| formula | space group | functional | result |
|---|---|---|---|
| Nb4Ti2C3 | P-3m1 | vdW-DF3-opt1 | cell volume per atom 13.5 Å³/atom |
| SnHf2SSe5 | P3m1 | HSE06+D3(BJ) | calculated bandgap energy 1.00 eV |